PBEsol gives Ti₂VIr₂CuGa₂ (P-4m2, no. 115) a transverse speed of sound in a polycrystal of 2.642 km/s and an elastic Debye temperature of 367.1 K.